Simulation summary

KPH in P1, no. 1 was studied in HSE06, where its computed bandgap equals 2.80 eV.
K2SbBr5 in C2, no. 5 was studied in HISS, where its computed bandgap equals 2.41 eV.
Hf2RuSi2 (1 0 0) in P4/mbm, no. 127 (film 9.4 angstroms in thickness) was studied in r2SCAN+SOC, where its computed bandgap equals 0.00 eV.
A film, in (110) orientation, of ZrAu2Ga (thickness ≈ 9 Å, Ag substituted for the outermost Au) was studied in HSE06, where its computed bandgap equals 0.00 eV.
Within vdW-DF2, Sc3Cu in Pnma, no. 62 is found to have a computed bandgap of 0.00 eV.
BaAgCuS2 in Cmme, no. 67 was studied in DD-RSH-CAM, where its computed bandgap equals 2.53 eV.
The (110) surface of CsPdBr3 in C2/c (19.0 Å film) was studied in HSE06, where its computed bandgap equals 2.34 eV.
Within PBEsol, Sc3RuGa2Al2Zn in Amm2 is found to have a computed bandgap of 0.00 eV.
Within HISS, the (010) surface of AuGaS2 in Cc (16.8 Å film) is found to have a computed bandgap of 2.84 eV.
Within HISS, Rb2NiCl5 (1 0 0) in I4mm, no. 107 (film 14.1 angstroms in thickness) is found to have a computed bandgap of 2.04 eV.
Within PBEsol, NaPrS2 (11-20) in R-3m, no. 166 (film 6.1 angstroms in thickness) (remark: doubtful: the gap is so narrow that the bands may be crossed or inverted) is found to have a computed bandgap of 0.02 eV.
Within HISS, Zr3Te (1 1 0) in P4/mmm, no. 123 (film 5.2 angstroms in thickness) is found to have a computed bandgap of 0.00 eV.